Zn₃Cd₂Mg₃O₈ (#156), point defect Zn_{Mg}⁰ (site 3 of 3), 48-atom simulation cell, with respect to the elemental phases | r2SCAN | formation energy 2.43 eV
elpasolite TbNaCs₂Cl₆, point defect Br_{Cl}, 1 of 18 replaced | PBEsol | substitution energy 0.47 eV
AlCu₇ (#166) | EAM (force field) | mean atomic volume 12.4 A^3/atom
Sn₃Zr₂S₇Se₃ (#8), nanosheet, 2 layers thick | HISS | theoretical bandgap 1.87 eV